{"formula": "NaTl2NpCl6", "sg": "C2/m", "xc": "r2SCAN+U", "mean Bader atomic volume of sodium [Å^3]": 9.1, "mean Bader atomic volume of thallium [Å^3]": 34.6, "mean Bader atomic volume of neptunium [Å^3]": 20.8, "mean Bader atomic volume of chlorine [Å^3]": 34.2}
{"formula": "Sr4AsSe2", "sg": "Cmcm", "xc": "r2SCAN+rVV10", "mean Bader atomic volume of strontium [Å^3]": 22.3, "mean Bader atomic volume of arsenic [Å^3]": 51.7, "mean Bader atomic volume of selenium [Å^3]": 41.6}
{"formula": "C19H16ClNO", "sg": "P-1", "xc": "r2SCAN+rVV10", "mean Bader atomic volume of carbon [Å^3]": 10.2, "mean Bader atomic volume of hydrogen [Å^3]": 6.4, "mean Bader atomic volume of oxygen [Å^3]": 14.2, "mean Bader atomic volume of nitrogen [Å^3]": 15.8, "mean Bader atomic volume of chlorine [Å^3]": 30.3}
{"formula": "C15H12N2O6", "sg": "P-1", "xc": "r2SCAN+rVV10", "mean Bader atomic volume of carbon [Å^3]": 8.4, "mean Bader atomic volume of hydrogen [Å^3]": 5.8, "mean Bader atomic volume of oxygen [Å^3]": 16.9, "mean Bader atomic volume of nitrogen [Å^3]": 8.8}
{"formula": "C21H21OP", "sg": "R3", "xc": "r2SCAN+rVV10", "mean Bader atomic volume of carbon [Å^3]": 11.3, "mean Bader atomic volume of hydrogen [Å^3]": 6.5, "mean Bader atomic volume of phosphorus [Å^3]": 5.3, "mean Bader atomic volume of oxygen [Å^3]": 22.1}
{"formula": "ScMgAu2Si2", "sg": "P-6m2", "xc": "r²SCAN", "mean Bader atomic volume of scandium [Å^3]": 10.8, "mean Bader atomic volume of magnesium [Å^3]": 6.0, "mean Bader atomic volume of gold [Å^3]": 26.9, "mean Bader atomic volume of silicon [Å^3]": 17.1}
{"formula": "VPd6Zn", "sg": "P4/mmm", "xc": "r²SCAN", "mean Bader atomic volume of vanadium [Å^3]": 9.8, "mean Bader atomic volume of palladium [Å^3]": 15.7, "mean Bader atomic volume of zinc [Å^3]": 11.4}
{"formula": "Sc4CuS2", "sg": "Cmcm", "xc": "r²SCAN", "mean Bader atomic volume of scandium [Å^3]": 13.2, "mean Bader atomic volume of copper [Å^3]": 31.8, "mean Bader atomic volume of sulfur [Å^3]": 24.6}